DFT results

We ran PBE0-D3(BJ)//ωB97X-D3(BJ) on the gas-phase ion-pair formation e⁻ + TaF5(PMe3) → TaF5⁻ + PMe3⁺ + e⁻ (remark: not checked against measurements) and found that its thermochemical threshold energy at 0 K is 7.76 eV.
When an O atom (bonded to 2 In, 1 Ga and 1 Zn; 3.80 Å from the defect) at interstitial H (charge -1; as H on metal; nearest metals In at 1.7 Å, In at 2.1 Å, In at 3.1 Å, In at 3.5 Å and Ga at 4.0 Å) in amorphous oxide with a metal composition of In:Ga:Zn = 3:1:1 is calculated with r2SCAN (remark: not checked against measurements; a learned potential made the glass; usually not the lowest form at this charge; includes a lasting rearrangement of the glass; without the cell's charged background, about 0.2 eV higher per unit of positive charge; with the core hole its sign may differ), the initial-state O 1s binding-energy shift (relative to its element's mean in the defect-free film) is -0.48 eV and the initial-state O 1s binding-energy shift (relative to the same atom without the defect) is 0.10 eV.
We ran optB88-vdW//r2SCAN+rVV10 on the reaction O-H* + InCp → O-In* + CpH (InCp = (cyclopentadienyl)indium) on amorphous SiO2 surface with an OH density of 4.1 nm⁻² (surface cell area 1.45 nm²) (remark: r2SCAN+rVV10 missed its lab check on barriers; one patch of a glass that a learned potential made; the adsorbed and transition states count from slightly different forms of the surface; the slab has a lower form) and found that its activation barrier (from the adsorbed state) is 0.82 eV.
We ran DD-PBE0 on N on O's site in amorphous In-Ga-Zn oxide (In:Ga:Zn = 3:2:1) (at an O site originally bonded to Ga at 1.98 Å, Ga at 2.11 Å, In at 2.12 Å, In at 2.19 Å) (remark: a learned potential made the glass; not checked against measurements, and a related check on crystals missed; a single hole may be bound too weakly; one site in one model) and found that its transition level below conduction band (+1/0) is 1.50 eV, its transition level below conduction band (0/-1) is 1.39 eV, its transition level above valence band (+1/0) is 1.76 eV and its transition level above valence band (0/-1) is 1.87 eV.
When the reaction CH3* → CH2* + H* on Si-terminated MnP-type RhSi(011) (axes b < a < c) is calculated with harmonic transition-state theory on RPBE//rev-vdW-DF2, the log10 of the forward rate constant in s⁻¹ (200 °C) is -2.5, the log10 of the forward rate constant in s⁻¹ (300 °C) is 0.0, the log10 of the forward rate constant in s⁻¹ (400 °C) is 1.8 and the log10 of the backward rate constant in s⁻¹ (300 °C, per site at unit coverages) is 8.9.
We ran HSE06-D3(BJ)//r2SCAN+rVV10 on the reaction O-H* + Hf(MeCp)2Me(OMe) → O-Hf(MeCp)2(OMe)* + CH4 (Hf(MeCp)2Me(OMe) = methoxo(methyl)bis(methylcyclopentadienyl)hafnium) at a full inhibitor layer of bis(dimethylamino)dimethylsilane (bound by SiMe2(NMe2)2 + H* → SiC4H12N* + C2H7N; 1.7 per nm²) on amorphous HfO2 surface with an OH density of 6.7 nm⁻² (surface cell area 1.19 nm²) (remark: not checked against measurements; a surface atom is drawn up, over an unknown barrier; one patch of a glass that a learned potential made) and found that its reaction energy (from the separated reactants to the adsorbed products) is -1.05 eV.
We ran DD-PBE0 on one added water molecule (whole or as two hydroxyls) in amorphous In-Ga oxide (In:Ga = 1:1) (at a site beside a void where it rests at charge 0 as two hydroxyls, with O bonded to Ga at 1.87 Å, In at 2.08 Å, and O bonded to Ga at 2.03 Å, In at 2.17 Å) (remark: a learned potential made the glass; not checked against measurements, and a related check on crystals missed; one site in one model) and found that its energy as two hydroxyls less that as the whole molecule is -0.32 eV.
We ran HSE06 on tungsten at an interstitial site in 1T-hafnium(IV) sulfide (remark: a lower state may be missing; a charge may not be stable; a further charge may be stable; this method missed its lab check) and found that its highest stable charge is 4 e.
When a Ga2Se3 monolayer in the α-In2Se3 structural family (at +4% biaxial strain, uniform polarization reversal at fixed lattice, at the transition state) is calculated with r2SCAN+rVV10 (remark: not checked against measurements), the shortest Ga-Se distance (Ga with 4 neighbors) is 2.32 Å, the longest Ga-Se distance (Ga with 4 neighbors) is 2.51 Å, the shortest Ga-Se distance (Ga with 6 neighbors) is 2.50 Å and the longest Ga-Se distance (Ga with 6 neighbors) is 3.01 Å.
When wurtzite Al0.67Sc0.33N with Ga on 16.7% of the cation sites ((0001) film at +1% biaxial strain, one quasi-random Al24Sc16Ga8N48 cell) is calculated with LDA (remark: the same calculation in r2SCAN+rVV10 missed its lab check), the optical permittivity perpendicular to c is 5.58 and the optical permittivity along c is 5.89.
When a single gas-phase pair of neutral B and Ne atoms (lowest-energy electronic solution found) is calculated with scalar-relativistic r2SCAN, the energy of the next electron configuration found above the lowest (0.05 Å apart) is 0.38 eV, the energy of the next electron configuration found above the lowest (0.07 Å apart) is 0.54 eV, the energy of the next electron configuration found above the lowest (0.1 Å apart) is 0.48 eV, the energy of the next electron configuration found above the lowest (0.125 Å apart) is 0.05 eV, the energy of the next electron configuration found above the lowest (0.15 Å apart) is 0.29 eV and the energy of the next electron configuration found above the lowest (0.2 Å apart) is 0.73 eV.
When a single Co adatom on Cu(111) with Al in a quarter of its top layer is calculated with transition-state theory on PBEsol with r2SCAN+rVV10's prefactor (remark: not checked against measurements; the added element's arrangement is assumed; only a scale, as the barrier is under 3 kT), the rate per path of hopping in the easiest direction (250 °C) is 2.1e+11 s⁻¹ and the rate per path of hopping in the easiest direction (400 °C) is 3.7e+11 s⁻¹.
When an unsupported (111) nanosheet comprising 8 cationic layers of m-Hf0.5Zr0.5O2 (P21/c) (alternating Hf and Zr planes, 4 H2O adsorbed per 49 Å² cell on each surface) is calculated with one-shot HSE06 on r2SCAN+rVV10 orbitals and geometries (remark: the same calculation in r2SCAN+rVV10 missed its lab check), the surface energy (mean of both faces, relative to the crystal and free H2O at 0 K) is -0.07 J/m² and the energy change from the bare film (per H2O taken up, negative if favorable) is -1.041 eV.
When the complex formed by substitutional aluminum and substitutional aluminum in diamond cubic elemental silicon (space group Fd-3m, cubic) (charge -1, spin 1/2, about D3d symmetry, nucleus: Si with 4 Si at 2.34 to 2.36 Å, 3.89 Å from the atom with the most spin, mean of 12 alike) is calculated with r2SCAN on HSE06 geometries (remark: the isotropic part lacks core polarization), the isotropic ²⁹Si hyperfine coupling a is 1.03 MHz and the axial ²⁹Si hyperfine coupling b (A∥ = a + 2b) is 0.15 MHz.
When an O atom (bonded to 2 In and 1 Ga; 2.96 Å from the defect) at an O vacancy holding one H (charge -1; as H on metal; the missing O was bonded to 2 In, 1 Ga and 1 Zn; nearest metals In at 1.6 Å, In at 2.0 Å, Zn at 2.2 Å, Ga at 3.3 Å and Ga at 3.4 Å) in amorphous InGaZnO4 is calculated with LAK on r2SCAN geometries (remark: such values missed their lab check; a learned potential made the glass; metals trap two of the electrons, and in HSE06 such forms are almost never as stable as charge +1), the quadrupole coupling C_Q of ¹⁷O is 5.66 MHz.
We ran CCSD(T)//ωB97X-D3(BJ) on gaseous CH2=CHCN (name: acrylonitrile) and found that its vertical ionization energy is 11.16 eV and its adiabatic ionization energy is 10.88 eV.
When the wet-etch step in which HF and H3O⁺ in water jointly break the Si-O bond of the SiO2 cluster model Si(OSiH3)2(OH)-OSiH3 (microsolvated by 3 additional H2O, c(preassociated etchant) = 1 mol/L, associative path) is calculated with DLPNO-CCSD(T)/CBS//B3LYP-D4 plus ωB97M-V/SMD solvation (remark: this method missed its lab check; the change with temperature is unreliable), the log10 of the Eyring rate per bond in s⁻¹ (80 °C, 1 mol/L of preassociated etchant) is -0.5.
We ran binary-encounter-Bethe (BEB) theory on Hartree-Fock orbitals with an ωB97M-V threshold on gaseous InCl2(dmae) (name: dichloro(2-dimethylaminoethoxo)indium) (remark: not checked against measurements) and found that its total electron-impact ionization cross section at 70 eV is 22.3 Å², its total electron-impact ionization cross section at 100 eV is 22.1 Å², its total electron-impact ionization cross section at 200 eV is 18.1 Å², its total electron-impact ionization cross section at 500 eV is 10.9 Å² and its total electron-impact ionization cross section at 1000 eV is 6.69 Å².
When the gas-phase reaction dmbd → CH3C(CH2)C(CH2)CH2 + H (dmbd: 2,3-dimethylbutadiene) is calculated with CCSD(T)//PBE0-D3(BJ) (remark: not checked against measurements), the reaction enthalpy at 298 K is 379.4 kJ/mol.
When B absorbed interstitially just under the (111) surface of Al (B coverage of 2.0 atoms/nm², most favorable site 2.15 to 4.3 Å beneath the surface) is calculated with r2SCAN+rVV10 on rescaled rev-vdW-DF2 geometries (remark: the same calculation in rev-vdW-DF2 missed its lab check on pure metals), the absorption energy (B taken from gaseous BH3 minus 3/2 H2, negative if exothermic) is 0.28 eV.
We ran LDA on (Ga, Ta)-codoped t-ZrO2 (P42/nmc) with dopants on 6.25% and 6.25% of cation sites, respectively (fully relaxed Zr28Ga2Ta2O64 supercell, one special quasi-random structure) (remark: the same calculation in r2SCAN+rVV10 missed its lab check) and found that its energy relative to the polar Pca21 phase is -7.1 meV per formula unit.
We ran LDA on wurtzite AlN with B on 16.7% of the cation sites and Y on 16.7% of the cation sites (stress-free, one quasi-random Al32B8Y8N48 cell, single domain) (remark: not checked against measurements) and found that its piezoelectric constant e33 is 2.03 C/m², its piezoelectric constant e31 is -0.49 C/m², its piezoelectric constant e15 is -0.39 C/m² and its piezoelectric constant e31,f of a clamped film is -1.32 C/m².
When the aqueous cleavage of the Si-C bond of SiF3-CH3 (a cluster model of a low-k organosilicate) by HF2⁻ (2 further explicit waters, etchant at 1 mol/L, associative path) is calculated with r2SCAN-D4/SMD//B3LYP-D4 (remark: this method missed its lab check; the change with temperature is unreliable), the log10 of the Eyring rate per bond in s⁻¹ (80 °C, 1 mol/L of etchant) is -3.7.
We ran rev-vdW-DF2 on Sb in place of one N atom in the top plane of the TiN(100) surface (Sb shifts off the site during geometry optimization) (remark: this method missed its lab check on pure metals) and found that its substitution energy (Sb taken from gaseous SbH3 minus 3/2 H2, N returned to gaseous NH3 minus 3/2 H2) is -0.68 eV.
We ran LAK on r2SCAN+rVV10 geometries on hexagonal 2H-MoS2 (P63/mmc) with S sites 2.08% occupied by As (7.7×10²⁰ dopants/cm³) (bulk layered host at its undoped r2SCAN+rVV10 lattice constants, regularly spaced neutral dopants, without spin-orbit effects) (remark: the same calculation in HSE06 missed its lab check) and found that its optical effective mass along c (undoped host with as many holes in rigid bands) is 1.05 m_e and its optical effective mass perpendicular to c (undoped host with as many holes in rigid bands) is 0.781 m_e.
We ran HSE06-D3(BJ)//r2SCAN+rVV10 on the reaction PH3(g) → PH2* + H* (dissociative adsorption) at the two atoms of one dimer (bare Ge and bare Ge) on clean, fully strained Si0.5Ge0.5(001)-2×1, lattice-matched in plane to Si (strain −2.0%) (2.36 nm² supercell) (remark: r2SCAN+rVV10 missed its lab check on barriers; one random arrangement of the alloy; the adsorbed state is at another site) and found that its activation barrier (from the adsorbed state) is 1.36 eV.
We ran r2SCAN on an O atom (bonded to 3 In; 2.94 Å from the defect) at an O vacancy (charge 0; the missing O was bonded to 4 In; nearest metals In at 1.6 Å, In at 2.0 Å, In at 2.2 Å, In at 2.6 Å and Ga at 3.7 Å) in amorphous oxide with a metal composition of In:Ga:Zn = 4:1:1 (remark: not checked against measurements; a learned potential made the glass; it may ionize in a larger cell; with the core hole its sign may differ) and found that its initial-state O 1s binding-energy shift (relative to its element's mean in the defect-free film) is -0.38 eV and its initial-state O 1s binding-energy shift (relative to the same atom without the defect) is 0.24 eV.
We ran r2SCAN + spin-orbit coupling + Boltzmann transport with a constant relaxation time on cubic Ag2AlSc (space group Fm-3m, cubic) (cell and coordinates from the r²SCAN meta-GGA) (remark: the same calculation in r2SCAN missed its lab check on Hall coefficients for a constant mean free path) and found that its ordinary weak-field Hall coefficient at 295 K (negative if electron-like) is 0.210 ×10⁻¹⁰ m³/C.
When the reaction SiH4(g) → SiH3* + H* (dissociative adsorption; SiH3 goes to the Al adatom and H to the Al rest atom) at an adatom and the nearest rest atom (bare Al and bare Al) on clean Al-adatom-reconstructed AlN(0001)-2×2 (cell area 1.00 nm²) is calculated with RPBE//r2SCAN+rVV10 (remark: not checked against measurements), the adsorption energy before reaction (negative if bound) is 0.03 eV.
We ran ωB97X-D3(BJ) on gaseous EtOH⁺ (doublet, cation of: ethanol) and found that its zero-point energy is 2.123 eV.
We ran r2SCAN+rVV10 on one N2 molecule in a-Si:H with 10 at.% H (H12Si108 model) (at the diffusion bottleneck of one model cell, within a ring of 11 silicon atoms, centred 1.91 Å from the nearest atom of the undistorted glass, with a closest contact of 2.22 Å between N and H) (remark: a learned potential made the glass; bonds of the glass change; for the intact gas, which may also react with the glass; the gas is partly an ion, which semilocal DFT favours) and found that its length of the hop over the barrier is 7.1 Å, its largest net move of an atom of the glass in the hop over the barrier is 1.9 Å, its barrier of that single hop from its shallower side (at coarser settings) is 0.90 eV and its barrier of that single hop from its deeper side (at coarser settings) is 4.01 eV.
We ran RPBE//r2SCAN+rVV10 on the reaction Sn(acac)* + 3 F* → Sn vacancy + SnF3(acac)(g) at a top Sn atom (originally bonded to 6 F) on (001)-oriented SnF4 surface (1.65 nm² supercell) (remark: not checked against measurements) and found that its desorption energy of the etch product is 1.14 eV.